First-principles data

- otherwise clean InN(101̄0) surface, reaction Al(CH3)2* + H* → AlCH3* + CH4(g) (elimination from an adsorbed fragment; the group's CH3 leaves with the other site's H) at two bonded surface atoms (In-H and N-Al(CH3)2), 1.61 nm² cell: r2SCAN+rVV10 (remark: the surface rearranged as it relaxed) zero-point correction to the activation barrier (from the start of the path) -0.04 eV
- an extra Ti atom in amorphous Ni55W45, relaxed from the largest voids, mean over sites: r²SCAN (remark: a learned potential made the glass) Bader charge of Ti (at rest) 1.36 e, Bader volume of Ti (at rest) 9.5 Å³, magnetic moment of Ti (at rest) 0 μB, distance from Ti to its nearest atom (at rest) 2.43 Å
- amorphous SnO2, reaction Sn-O + HCl → Sn-Cl + H-O of one molecule with one Sn-O bond, at one 2.05 Å bond picked for a low transition state, with the attacked Sn bonded to 5 O, and the leaving O to 3 Sn at angles of 106° and 126° to the bond: PBE0-D3(BJ) on r2SCAN+rVV10 geometries (remark: a learned potential made the glass; the molecule falls apart with no barrier; the attacked bond doesn't fully break) calculated gap of the cell at Γ (in the product) 3.08 eV
- O₂ on Rh(100): r2SCAN+rVV10//rev-vdW-DF2 (remark: the same calculation in rev-vdW-DF2 missed its lab check on binding energies) harmonic free energy of adsorption at 10 Pa (200 °C) -0.70 eV, harmonic free energy of adsorption at 10 Pa (300 °C) -0.46 eV, harmonic free energy of adsorption at 10 Pa (400 °C) -0.22 eV